First-principles data

## ZrSiS (#129), (110) biaxial strain, ε = +0.8%
PBEsol results
strain component in the direction normal to (110): -0.283 %

## CaTl2Si2 (P4mm), -0.5% biaxial strain in the (110) plane
PBEsol results
strain component in the direction normal to (110): 0.308 %

## HfZrTiSiO8 (#119), (110) biaxial strain, ε = +1%
PBE results
strain component in the direction normal to (110): -1.172 %

## MnFe2Pd4Ni5 (#99), (110) biaxial strain, ε = -3.6%
PBEsol results
strain component in the direction normal to (110): 3.721 %

## LaYCu2Sb4 (#99), (110) biaxial strain, ε = +2.4%
PBEsol results
strain component in the direction normal to (110): -1.246 %

## WCrO4 (#113), (110) biaxial strain, ε = -1.5%
PBEsol results
strain component in the direction normal to (110): 0.500 %

## IrO2 (#136), (110) biaxial strain, ε = +0.5%
PBE results
strain component in the direction normal to (110): -0.261 %

## Co3Cu (#139), (110) biaxial strain, ε = -0.8%
PBEsol results
strain component in the direction normal to (110): 0.701 %

## Cs2PbSnBr6 (#123), (110) biaxial strain, ε = +1.2%
PBE results
strain component in the direction normal to (110): -1.098 %

## ZrTi3O8 (P-4m2), -1.2% biaxial strain in the (110) plane
r2SCAN results
strain component in the direction normal to (110): 1.347 %

## Hf3NbO8 (#115), (110) biaxial strain, ε = +1.6%
r2SCAN results
strain component in the direction normal to (110): -0.782 %

## Nd2SbO2 (#139), (110) biaxial strain, ε = -1%
PBE results
strain component in the direction normal to (110): 0.458 %

## LaIn2Sn (P4/mmm), +0.5% biaxial strain in the (110) plane
PBE results
strain component in the direction normal to (110): -0.394 %

## ScSi2NbO8 (#119), (110) biaxial strain, ε = -1.2%
r2SCAN results
strain component in the direction normal to (110): 1.349 %

## tetragonal La2CoO4 (I4/mmm), -1% biaxial strain in the (110) plane
PBE results
strain component in the direction normal to (110): 1.093 %

## Ba2TiSnO6 (P4/mmm), -1% biaxial strain in the (110) plane
PBE results
strain component in the direction normal to (110): 0.589 %

## Ba2ZrTiO6 (#123), (110) biaxial strain, ε = +1%
PBE results
strain component in the direction normal to (110): -0.608 %

## Pb3SnRu2O9 (#123), (110) biaxial strain, ε = +0.5%
PBEsol results
strain component in the direction normal to (110): -0.456 %

## Ba2ZrSnO6 (#123), (110) biaxial strain, ε = -1.2%
PBEsol results
strain component in the direction normal to (110): 0.725 %

## rutile TiO2 (#136), (110) biaxial strain, ε = -1.2%
PBE results
strain component in the direction normal to (110): 0.428 %

## YNi2B2C (I4/mmm), -1.5% biaxial strain in the (110) plane
PBEsol results
strain component in the direction normal to (110): 1.080 %

## ordered Ga0.5Al0.5P (#115), (110) biaxial strain, ε = -1.2%
PBEsol results
strain component in the direction normal to (110): 1.154 %

## CrTaO4 (#109), (110) biaxial strain, ε = +1.6%
PBEsol results
strain component in the direction normal to (110): -2.005 %

## Li4BaN2 (I41/amd), +0.5% biaxial strain in the (110) plane
PBEsol results
strain component in the direction normal to (110): -0.494 %